DFT results

CaLaSe2 (#166) by DFT-PBEsol -> lowest optical phonon at the zone centre (negative if imaginary) 130.7 cm⁻¹, resistivity from phonons at 300 K (in the basal plane) 29.88 μΩ cm, resistivity from phonons at 300 K (along c) 35.08 μΩ cm, electron-phonon coupling constant λ 0.340, electrons' mean free path at 300 K 6.480 nm
WIn2AsO8 (Cmmm), on the lattice of WIn2SbO8 by PET-MAD-S 1.6 (machine-learned potential) -> lowest optical phonon at the zone centre (negative if imaginary) -272.8 cm⁻¹